ωB97M-V//ωB97X-D3(BJ) run on gaseous MnI2, name: manganese diiodide (remark: not checked against measurements) finished: adiabatic electron affinity (EA_a) = 1.83 eV
RPBE//rev-vdW-DF2 run on elementary step MoO2(C2H5)Br* + * → MoO2Br* + C2H5* on Mo(110) (remark: this method puts whole depositions too far uphill) finished: energy of reaction with all species adsorbed separately = -0.23 eV